When trigonal Ir₃Ti₃Ge₂Si in P3, #143 is calculated with LDA, the near-Fermi-level density of states (DOS, window half-width ≈ 0.2 eV) is 0.657 states/eV per atom.
When tetragonal tantalum niobium oxide TaNbO₅ in I4mm, #107 (pressurized to 2 GPa) is calculated with GGA-PBEsol, the conduction-band effective mass is 0.38 m0.
When monoclinic cesium lead tin selenide Cs₄PbSnSe₆ in Cm, #8 is calculated with GGA-PBE, the unit-cell parameter a is 15.31 angstrom, the unit cell dimension b is 7.653 angstrom, the unit-cell edge length c is 10.93 angstrom, the density ρ is 4.235 g cm⁻³, the average nearest-neighbor distance is 2.940 angstrom and the angle between the a and c axes of the conventional cell is 125.4 degrees.
When hexagonal aluminum tantalum selenide AlTaSe₄ in P6̄m2, #187 (pressurized to 0.5 GPa) is calculated with PBE+D3(BJ), the theoretical energy gap is 0.00 eV.
We ran PBEsol+D3 on trigonal K₃ClBr₂ in P3m1, #156 (P3m1 atomic arrangement with 12% mixed pairs) and found that its theoretical energy gap is 4.30 eV.
When monoclinic scandium gallium nitride Sc₅Ga₂N₇ in C2/m, #12 is calculated with MACE-MPA-0 (machine-learned potential), the lowest optical-branch frequency at the BZ center (negative for an imaginary mode) is 84.36 cm-1.
When monoclinic intermetallic Fe₃CoMn₃ in Cm, #8 (ε_biax = +1% in the (100) plane) is calculated with r²SCAN (remark: doubtful), the near-Fermi-level density of states (DOS, window half-width ≈ 0.2 eV) is 1.490 states/eV per atom, the strain energy is 2.800 meV per atom and the direction-averaged in-plane stress σip (positive for tension) is 4.290 GPa.
We ran GGA-PBEsol on a 2D form of cadmium copper oxide CdCu₃O₄ (remark: doubtful) and found that its work function is 5.10 eV.